Calculated properties

## GeSi₂O₆ (C2), N on the O site (N(O)) (site 3 of 3), 16.7% N
AM05 results
cell spin magnetic moment: 1 μ_B
maximum local spin moment: 0.748 μ_B

## sinoite (Si₂N₂O), (110)-oriented surface, 18.9 Å film
SCAN results
calculated Eg: 4.19 eV